r2SCAN+rVV10 gives a neutral O atom on N's site in GaN (10-10) (clean surface, in-plane strain +3.0%) (lateral cell area of 1.40 nm²) (remark: includes a rearrangement of the surface) a mean length of the O atom's bonds to the host (in the fourth atomic layer) of 2.06 Å. r2SCAN+rVV10 gives a neutral O atom on C's site in H-covered 4H-SiC(000-1) (0.98 nm² cell) (remark: a state is metallic, and so sensitive to the k-mesh) a mean length of the O atom's bonds to the host (in the top atomic layer, without that site's H) of 1.86 Å.